First-principles data

HSE06 with independent particles run on Ti3PbO7 (P2_1/m, no. 11) finished: Abbe number on HSE06's bands = 22.1, electronic permittivity by independent particles on HSE06's bands = 4.65, absorption coefficient at 193 nm on HSE06's bands = 90.77 per μm